First-principles data

With r²SCAN+rVV10, we obtain for Be1 C1 N2 [#36] a magnetic moment per atom of 0.00 μB per atom.

Calculations on the (100) surface of PtGe [P213] with r2SCAN yield an E_surf of 0.48 J m⁻².

Calculations on V2NiH6 [P21/m] with r2SCAN yield a theoretical density of 4.66 g/cm3, an energy relative to competing phases of 36 meV/atom, an E_coh of 3.27 eV per atom and a Fermi-level density of states of 0.19 per eV per atom.

Calculations on Cr8 Cu1 Gd1 S16 Zn2 [#160] with r2SCAN yield a formation energy of -1.10 eV per atom.

Calculations on Ba1 Hf15 O31 [#1] with r2SCAN yield a rigidity modulus of 84 GPa and a modulus of elasticity of 220 GPa.

With r2SCAN, we obtain for Fe5 Pd1 [#65] a formation energy of -0.02 eV per atom.

Calculations on Co1 Fe3 Hf1 In3 O12 [#186] with r²SCAN+U (remark: the magnetic order is undecided) yield a magnetic moment per atom of 0.00 μB per atom.

In experiments on Fe3 O4 (magnetite, Fd-3m), the formation enthalpy is -1118.4 kJ/mol (298.15 K). With r²SCAN+U, we obtain for Fe3 O4 [#6] a formation energy of -1.64 eV per atom.